Calculated properties

BaAgZn6 [P4/mmm] by HSE06 hybrid DFT (remark: doubtful) => density of states within about 0.2 eV of the Fermi level 0.420 states/eV per atom
ZrAuGa [C2/m, monoclinic] by DFT (PBEsol) => density of states within about 0.2 eV of the Fermi level 0.694 states/eV per atom, shear modulus (Hill average) 55.78 GPa, Young's modulus (Hill average) 148.1 GPa, Drude plasma energy (mean over directions) 4.029 eV, resistivity times mean free path, ρλ (mean over directions) 12.59 10⁻¹⁶ Ω m², Poisson's ratio (Hill average) 0.328
HfMoNiSi2 [I-4m2, tetragonal], lattice fixed to that of HfCoNiSi2 by HSE12 => density of states within about 0.2 eV of the Fermi level 0.414 states/eV per atom
CoMo [Pm-3m, cubic] by r2SCAN meta-GGA (remark: not the ground state) => density of states within about 0.2 eV of the Fermi level 0.778 states/eV per atom, spin polarisation near the Fermi level 18.28 %, largest spin moment on one atom 1.838 μB